DFT results

r2SCAN predicts that FeCo3Ga2 in P4/mmm has a density of electronic states at εF of 0.34 per eV per atom.